Computed values

r²SCAN run on TaNb in P4/nmm, (111) surface finished: E_vac − EF = 4.01 eV
r²SCAN run on ordered Sc3In0.5Ga0.5 in P-6m2, (11-22) face finished: E_vac − EF = 3.05 eV
r²SCAN run on K2Na13 in P42/mnm, (001) surface finished: E_vac − EF = 2.60 eV
r²SCAN run on Zr6C2N in C2/m, (001) face finished: E_vac − EF = 4.45 eV
r²SCAN run on IrPd4Sb5 in C2/c, (132) surface finished: E_vac − EF = 4.74 eV
r2SCAN+rVV10 run on Ta5S in P4/nmm, (001) surface finished: E_vac − EF = 4.02 eV
r²SCAN run on Zr19Te21 in P31m, (10-10) face finished: E_vac − EF = 3.86 eV
r²SCAN run on Mo3Al2C in P4_132, (110) face finished: E_vac − EF = 4.35 eV
r²SCAN run on Pd5Pb3 in P2/c, (011) face finished: E_vac − EF = 4.26 eV
r²SCAN run on W3Al in Pm-3n, (211) face finished: E_vac − EF = 4.45 eV
r²SCAN run on LaThB4C2 in Pbam, (122) face finished: E_vac − EF = 2.59 eV
r²SCAN run on WPt4 in I4/m, (231) face finished: E_vac − EF = 5.21 eV